At the PBEsol on HSE06 geometries level, the vacancy-carbon pair (VGe–CGe) in Ge (germanium) (at the measured lattice, charge -2, spin 1, about Cs symmetry, nucleus: Ge with 4 Ge at 2.46 to 2.49 Å, 7.11 Å from the atom with the most spin, mean of 2 alike) (remark: the isotropic part lacks core polarization) shows an isotropic component of the germanium-73 hyperfine tensor of -3.83 MHz and a ⁷³Ge dipolar hyperfine constant T (A∥ = a_iso + 2T) of -0.95 MHz.
According to r2SCAN on HSE06 geometries, the vacancy-vacancy pair (VO–VGe) in hexagonal germanium(IV) oxide (charge +1, spin 1/2, about C1 symmetry, nucleus: Ge with 4 O at 1.70 to 1.92 Å, part of the defect, 4.25 Å from the atom with the most spin) (remark: the isotropic part lacks core polarization) has an isotropic component of the germanium-73 hyperfine tensor of 0.04 MHz and a ⁷³Ge dipolar hyperfine constant T (A∥ = a_iso + 2T) of -0.03 MHz.